DFT results

Calculations on an isolated sheet of ScSbSe2Te [No. 160] (1L nanosheet) with SCAN yield a calculated energy gap of 0.8 eV.
With DFT-r2SCAN, we obtain for In3PAsSb(100) [No. 44] (8.7 Å thick layer) a VBM depth below vacuum of 4.9 eV.
With DFT-PBEsol, we obtain for YScInN3(11-20) [No. 156] (6.6 Å thick layer) a calculated direct gap Eg,dir of 0.914 eV.
With DFT-HSE06, we obtain for GeSn2N4 [No. 11] a calculated direct gap Eg,dir of 1.873 eV.
With rev-vdW-DF2, we obtain for an isolated sheet of beta-H2CoO2 (1L nanosheet) a spin polarization ratio near the Fermi energy of -99.52 % and a highest spin moment of any atom of 2.606 μ_B.
Calculations on Ta2NbWO8 [No. 47] with DFT-r2SCAN yield an electronic DOS in a window of about ±0.4 eV centered on the Fermi energy of 0.398 states/eV per atom.
With DFT-PBE, we obtain for the (100) surface of ZrTiSi2 [Pmn21] (7.5 Å film) an avg. NN distance rNN of 2.506 angstrom, a distance between the top and bottom atomic planes of the slab of 5.752 angstrom and a min. internuclear distance of 2.386 angstrom.
Calculations on a (111)-oriented film of Rb2S (around 9 angstroms thick, outermost rubidium swapped out for sodium) with HSE06@PBE yield an electron affinity of 2.3 eV.